## OH-terminated α-cristobalite SiO₂(101) bearing 4.9 single Si–OH groups per square nanometer, Sn atom (in C5H15N2O3Sn; bonded to O and 2 N, and to O of the surface) of the adsorbed product of the step O-SnMe(NMe2)2* + O3 → O-Sn(NMe2)2(OOOMe)* (earlier: SnMe(NMe2)3 binds at O-H and loses NMe2 as HNMe2), adsorption density 0.61 nm⁻²
r2SCAN+rVV10 results
remark: the product may have lower forms
r(Sn-O): 2.03 Å
shortest Sn–N bond: 2.04 Å
maximum Sn–N bond length: 2.06 Å
r(Sn_ads–O_surf): 1.95 Å
height h above the top non-H atom of the adsorbate-free slab: 1.6 Å